r2SCAN shifted to the HSE06 gap+SOC predicts that monoclinic Rb2KIrF6 (C2/m) has a n(0) of 1.50, an optical permittivity ε_opt of 2.26, a refractive index at a wavelength of 589 nm of 1.51, a long-wavelength birefringence of 0.003, a birefringence at 589 nm of 0.003 and an Abbe number (νd) of 80.
HSE predicts that monoclinic Rb3TaH8 (C2/c) has a calculated energy band gap of 3.67 eV.
r²SCAN predicts that hexagonal Pd6Ag2Ge (P-62m) has a 4d orbital population per Pd atom (occupied states) of 9.4, a Pd 4d-band center vs. EF (occupied states) of -2.46 eV, a 4d orbital population per Ag atom (occupied states) of 9.8, an Ag 4d-band center vs. EF (occupied states) of -4.31 eV, a 4s orbital population per Ge atom (occupied states) of 1.4 and a Ge 4s-band center vs. EF (occupied states) of -9.62 eV.
r²SCAN gives rhombohedral Sr2CaPt7Si2 (R-3m) an ε1 at 633 nm of -8.0 and an ε″(633 nm) of 11.